Relaxed structures from a DFT study of the aqueous cleavage of the Ti-O bond of Ti(OH)3-OTi(OH)3 (a cluster model of TiO2) by OH⁻; no further explicit waters, hydrolysis

They can include metastable forms and fragments. Learned potentials proposed many of the starting structures.

The reactants' complex (7 H, 8 O and 2 Ti atoms, charge -1, singlet), relaxed in B3LYP-D4 in a continuum of water:
17
pbc="F F F"
O -0.181 -2.201 1.075
Ti 0.252 -0.544 1.768
O -1.274 0.394 2.129
O 1.243 -0.718 3.316
O 1.111 0.255 0.441
Ti 0.849 0.172 -1.437
O -0.318 1.3 -1.884
O 2.463 0.444 -2.339
O 0.206 -1.579 -1.72
O -2.175 1.872 0.013
H -0.116 -2.229 0.094
H -1.668 0.938 1.396
H 2.211 -0.781 3.325
H -1.522 1.669 -0.71
H 2.588 1.168 -2.97
H -0.639 -1.728 -2.169
H -3.03 1.569 -0.328

The products' complex (7 H, 8 O and 2 Ti atoms, charge -1, singlet), relaxed in B3LYP-D4 in a continuum of water:
17
pbc="F F F"
O -1.387 1.255 1.155
Ti -1.853 -0.414 0.619
O -0.652 -1.593 1.311
O -3.561 -0.775 1.192
O -1.709 -0.501 -1.19
Ti 1.87 0.494 -0.583
O 1.15 1.856 0.521
O 1.841 -1.124 0.4
O 0.71 0.283 -2.065
O 3.415 0.874 -1.075
H -0.459 1.58 0.976
H 0.303 -1.514 1.032
H -4.042 -1.587 0.967
H 1.619 2.67 0.754
H 2.627 -1.653 0.597
H 0.982 0.37 -2.99
H -0.853 -0.222 -1.621
